1. monoclinic SbSeCl (space group P2<sub>1</sub>/m, #11): SevenNet-0+D3(BJ) (machine-learned potential) (remark: without LO-TO splitting) highest zone-center phonon frequency 202 cm-1
2. tetragonal NaInF<sub>2</sub>Cl<sub>2</sub> (space group P4/mmm, #123): mBJ median energy of the optical transitions 12.84 eV
3. orthorhombic LaScO<sub>3</sub>, ε_[010] = -1.2%, uniaxial: r2SCAN meta-GGA (remark: without LO-TO splitting) highest zone-center phonon frequency 675 cm-1
4. rhombohedral CuF<sub>3</sub> (space group R-3c, #167), biaxially strained by -1.2% in the (10-10) plane: DFT (PBEsol) calculated band gap 0.00 eV
5. cubic YScF<sub>6</sub> (space group Fm-3m, #225): SevenNet-0 (machine-learned potential) lowest optical phonon at the zone centre (negative if imaginary) 14.27 cm⁻¹
6. tetragonal Y<sub>4</sub>AsS<sub>3</sub> (space group I4/mmm, #139): r2SCAN meta-GGA calculated band gap 0.00 eV
7. tetragonal CaMgSF<sub>2</sub> (space group P4mm, #99): PET-MAD-S 1.6 (machine-learned potential) (remark: without LO-TO splitting) highest zone-center phonon frequency 476 cm-1
8. PtGe2 (space group Pnnm), on the lattice of PtSi2: MS-B86bl calculated band gap 0.00 eV; vs experimental value: unstrained PtGe2 (Pnnm): band gap 0 eV (metallic, no gap)